DFT-r2SCAN run on Ag4MgF7 (C2/m) finished: Ag 4d orbital occupancy per atom = 9.8, band center ε_4d − EF of occupied Ag states = -1.74 eV, F 2p orbital occupancy per atom = 5.7, band center ε_2p − EF of occupied F states = -3.76 eV
r2SCAN+rVV10 run on C21H15BrN2S (P-1) finished: average Bader charge of C = 0.06 e, average Bader charge of H = 0.07 e, average Bader charge of N = -1.28 e, average Bader charge of S = 0.27 e, average Bader charge of Br = 0.00 e
r2SCAN+rVV10 run on La6GeSi2Br3 (C2/m) finished: interband part of Im ε(ω) at a photon energy of 3 eV = 10, interband part of Im ε(ω) at a photon energy of 5 eV = 4.3
r2SCAN+rVV10 run on RbNaPaS3 (P21/m) finished: absolute value of the nuclear quadrupole coupling constant of sodium = 1.30 MHz, highest nuclear quadrupole resonance frequency of sodium = 0.684 MHz
DFT-r2SCAN run on ThRu2Si2 (I4/mmm) finished: shear modulus G = 96.8 GPa, Young's modulus E = 245 GPa, Poisson's coefficient ν = 0.27, calculated density = 9.44 g/cc, modulus of hydrostatic compression = 173 GPa, A^U = 0.25
DFT-r2SCAN run on Rb3OsO4(OH)2 (P21/m) finished: atomic volume = 16.1 Å³/atom
r2SCAN+rVV10 run on Li2YPuTe4 (P2/m) finished: absolute value of the spin moment μS at the Pu site (SOC included) = 4.76 Bohr magnetons
DFT-r2SCAN run on YbHfRh2 (P4/mmm) finished: D(EF) = 1.29 per eV per atom
DFT-r2SCAN run on Mg3Mn2Ga7 (C2/c) finished: shortest Mn–Ga distance = 2.47 Å, shortest Ga–Ga bond length = 2.52 Å, shortest Mg–Mn distance = 2.76 Å
r2SCAN+U+rVV10 shifted to the HSE06 gap run on CsCdVCl6 (C2) finished: static refractive index n(0) = 1.70, electronic contribution to the dielectric constant = 2.87, real part of the complex refractive index at 589 nm = 1.73, Δn(λ → ∞) = 0.019, optical birefringence at 589 nm = 0.023, Vd = 29
r2SCAN+rVV10 shifted to the HSE06 gap run on Ge4Te9 (Pca21) finished: n (E ∥ a, λ = 589 nm) = 4.37, refractive index at 589 nm for light polarized along b = 3.62, refractive index along the c axis at 589 nm = 3.91
DFT-r2SCAN run on YCrGe3 (P63/mmc) finished: atomic volume = 18.5 Å³/atom
r2SCAN+rVV10 run on Y4AlSe2 (Cmcm) finished: Y-4d N(EF) per eV per Y atom = 0.94, Al-3p N(EF) per eV per Al atom = 0.20, Se-4p N(EF) per eV per Se atom = 0.051
r2SCAN+U run on MgTi11O20 (Pm) finished: mean atoms-in-molecules (AIM) basin volume for Mg = 4.7 Å³, mean atoms-in-molecules (AIM) basin volume for Ti = 7.8 Å³, mean atoms-in-molecules (AIM) basin volume for O = 14.3 Å³
DFT-r2SCAN run on MgTi2Ir2CuAl2 (P-4m2) finished: absolute value of the nuclear quadrupole coupling constant of titanium = 4.60 MHz, highest nuclear quadrupole resonance frequency of titanium = 0.926 MHz, Vzz(Cu) = 0.84 ×10²¹ V/m², electric field gradient asymmetry η at the copper nucleus = 0.00, absolute value of the nuclear quadrupole coupling constant of copper = 4.48 MHz, highest nuclear quadrupole resonance frequency of copper = 2.24 MHz
DFT-r2SCAN run on NiRhCu2 (C2/m) finished: shortest Cu–Cu bond length = 2.51 Å, shortest Ni–Cu distance = 2.53 Å, shortest Ni–Rh distance = 2.55 Å
r2SCAN shifted to the HSE06 gap run on ThSn2O6 (C2/m) finished: direct absorption onset at α = 1 μm⁻¹ = 4.77 eV, calculated offset of the absorption onset above the band gap = 0.21 eV, direct absorption onset at α = 10 μm⁻¹ = 5.76 eV, coefficient of direct absorption for 589 nm light = 0.00 per μm, ideal solar cell efficiency for a 0.5 μm thick absorber with direct absorption only = 0.0 %
DFT-r2SCAN run on Gd5Pb3 (P63/mcm) finished: formation enthalpy = -0.70 eV/atom
DFT-r2SCAN run on UGeS (P4/nmm) finished: average Bader charge of U = 1.77 e, average Bader charge of Ge = -0.54 e, average Bader charge of S = -1.23 e
DFT-r2SCAN run on ZrTaMn2Ir2Al2 (P-4m2) finished: real part of the dielectric constant at a wavelength of 633 nm = 7.8, imaginary part of the dielectric function at 633 nm = 19
r2SCAN+U run on FeAlO3 (R-3) finished: elastic stiffness constant C11 = 417 GPa, elastic stiffness constant C12 = 172 GPa, elastic stiffness constant C13 = 136 GPa, elastic stiffness constant C33 = 383 GPa, elastic stiffness constant C44 = 110 GPa, elastic stiffness constant C14 = 17.6 GPa
DFT-r2SCAN run on ErVB4 (Pbam) finished: Er-5d N(EF) per eV per Er atom = 0.18, V-3d N(EF) per eV per V atom = 0.56, B-2p N(EF) per eV per B atom = 0.050
r2SCAN+rVV10 shifted to the HSE06 gap run on BaTmAuTe3 (Cmcm) (remark: 4f levels left out) finished: calculated offset of the absorption onset above the band gap = 0.70 eV, direct absorption onset at α = 10 μm⁻¹ = 2.86 eV, coefficient of direct absorption for 589 nm light = 3.7 per μm, ideal solar cell efficiency for a 0.5 μm thick absorber with direct absorption only = 18.3 %
DFT-r2SCAN run on ScHf2Zr3N6 (C2/m) finished: fraction of daylight transmitted by a 10-nm-thick film = 69 %, hyperbolic spectral bandwidth Δ(ħω) = 0.00 eV, avg. Im ε_inter for λ from 800 to 2500 nm = 26